Compound	Case	Functional	Remark	Result
diamond-cubic germanium	interstitial Ag atom, in the lowest-energy configuration along its migration path	r²SCAN	this method missed its lab check	principal value of the isotropic elastic dipole tensor, P, for q = +1 and EF = E_VBM (positive = expansive) 8.6 eV
interstitial H in loosely packed, low-density amorphous InGaZnO4 (5.24 g/cm³)	charge state -1, H forms a hydroxyl on an O with two In neighbours (2.12, 2.22 Å), nearest other O 1.95 Å from H	r²SCAN	a learned potential made the glass; this method's wavenumbers just missed their lab check	ω(O-H), harmonic stretch 3579 1/cm; O–H bond distance 0.974 Å; net atomic charge of H from Bader analysis 0.58 e